Computed values

- Cu₂GeS₃ (Imm2), in the unit cell of Cu₂GeSe₃: r2SCAN density of states within about 0.2 eV of the Fermi energy 0.158 states/eV per atom
- TaRhAgCu (F4̄3m): OFR2 density of states within about 0.2 eV of the Fermi energy 0.921 states/eV per atom, ⟨v_F⟩ 2.745 10⁵ m/s
- Rh₂NiIn₄ (I4/mmm): HSE06 density of states within about 0.2 eV of the Fermi energy 0.343 states/eV per atom
- TiAuZn2 (P4/mmm): PBEsol density of states within about 0.2 eV of the Fermi energy 0.924 states/eV per atom, ⟨v_F⟩ 3.653 10⁵ m/s, polycrystalline shear modulus in the Voigt-Reuss-Hill approximation 41.16 GPa, VRH-averaged elastic modulus E 111.8 GPa, elastic constant C11 158.8 GPa, elastic constant C12 132.0 GPa
- RuRhPtAl₃ (Amm2), +3% biaxial strain in (001), no Poisson relaxation: TM density of states within about 0.2 eV of the Fermi energy 0.243 states/eV per atom
- Cu2Si (P-62m): HSE06 density of states within about 0.2 eV of the Fermi energy 0.173 states/eV per atom
- Au₃Zn (Pm3̄m): LDA density of states within about 0.2 eV of the Fermi energy 0.328 states/eV per atom
- AgCuAu2 (Pmm2): r²SCAN+rVV10 density of states within about 0.2 eV of the Fermi energy 0.276 states/eV per atom, ⟨v_F⟩ 10.96 10⁵ m/s